| crystal | case | functional | θ_max(C–W–N) [deg] |
|---|---|---|---|
| gaseous W(CO)5(py)⁺ | doublet, cation of: pentacarbonyl(pyridine)tungsten | ωB97X-D3(BJ) | 180 |